Within r²SCAN+rVV10, the removal of one surface atom as SiH3(g) on Si(111), with one H on each top Si atom, after adsorbing 6.9 H per nm² (1.15 nm² cell) (remark: not checked against measurements; a rebuilt layer, which a real surface needn't reach; an upper bound) is found to have a removal energy (at the easiest site found, with any ligands taken from the surface) of 2.41 eV.